Ta2Ru3 (space group I4/mmm, #139)
functional: LDA
density of states within about 0.2 eV of the Fermi level: 0.723 states/eV per atom

LaPtAuSi2 (space group P4/nmm, #129)
functional: AM05
density of states within about 0.2 eV of the Fermi level: 0.315 states/eV per atom

ordered Ba0.5Ca0.5Ni2Ge (space group P-6m2, #187), (11-20) slab, film thickness 8.1 Å
functional: r²SCAN+rVV10
remark: doubtful
density of states within about 0.2 eV of the Fermi level: 0.759 states/eV per atom

Ti3Ru (space group P4/mmm, #123), (110) slab, film thickness 8.6 Å
functional: PBEsol
density of states within about 0.2 eV of the Fermi level: 0.999 states/eV per atom

TaW3Mo4 (space group Immm)
functional: r²SCAN+SOC
density of states within about 0.2 eV of the Fermi level: 0.444 states/eV per atom

Zr2TaMoC4 (space group R3m, #160), (11-20) slab, film thickness 4.8 Å
functional: r²SCAN
density of states within about 0.2 eV of the Fermi level: 0.340 states/eV per atom

CePtIn (space group P-62m, #189)
functional: r²SCAN
density of states within about 0.2 eV of the Fermi level: 1.726 states/eV per atom

ScTiO (space group P4/nmm, #129), (110) slab, film thickness 6.6 Å
functional: r²SCAN
density of states within about 0.2 eV of the Fermi level: 0.798 states/eV per atom

SrMg4Ag2 (space group P42/mnm), (001) surface, 11.4 Å film
functional: r²SCAN
remark: doubtful
density of states within about 0.2 eV of the Fermi level: 0.441 states/eV per atom

A15 Fe, (001) slab, film thickness 7.2 Å
functional: HSE06
density of states within about 0.2 eV of the Fermi level: 0.317 states/eV per atom
spin polarisation near the Fermi level: -29.66 %
largest spin moment on one atom: 3.169 μB

PdZrSb2 (space group P4/nmm, #129), (100) slab, film thickness 8.5 Å
functional: r²SCAN
density of states within about 0.2 eV of the Fermi level: 0.648 states/eV per atom

Ir5CoAl4 (space group P4/mmm)
functional: HSE06
density of states within about 0.2 eV of the Fermi level: 0.104 states/eV per atom
spin polarisation near the Fermi level: 24.51 %
largest spin moment on one atom: 2.354 μB

Hf2ZnN (space group R-3m, #166)
functional: PBEsol
density of states within about 0.2 eV of the Fermi level: 0.425 states/eV per atom
mean Fermi velocity: 4.317 10⁵ m/s
shear modulus (Hill average): 87.06 GPa
Young's modulus (Hill average): 219.6 GPa
elastic constant C11: 302.1 GPa
elastic constant C12: 67.01 GPa

Zr2TaSiC4 (space group P3m1, #156), (11-20) slab, film thickness 5.1 Å
functional: HSE06
density of states within about 0.2 eV of the Fermi level: 0.228 states/eV per atom

CaYPd4Al2 (space group P-6m2, #187), (11-20) slab, film thickness 8.6 Å
functional: r²SCAN
density of states within about 0.2 eV of the Fermi level: 0.493 states/eV per atom

AuGeTe4, (100) film, about 10 Å thick (on the ordered crystal's own axes), with Se for the outermost Te
functional: optB88-vdW
remark: doubtful
density of states within about 0.2 eV of the Fermi level: 0.454 states/eV per atom